1. NiCoO2 (space group R-3m): hybrid DFT (HSE06) formation energy -1.5 eV/atom